{"compound": "KLa9O26Si6", "space_group": "P3", "method": "r2SCAN", "principal component of the electric field gradient at the potassium site [×10²¹ V/m²]": -2.00, "η of the EFG at K": 0.00, "abs(CQ) for K [MHz]": 2.92, "highest-frequency K NQR line [MHz]": 1.46}
{"compound": "Nd4O7S3Si2", "space_group": "I4_1/amd", "method": "r2SCAN", "principal component of the electric field gradient at the silicon site [×10²¹ V/m²]": -2.61, "η of the EFG at Si": 0.95}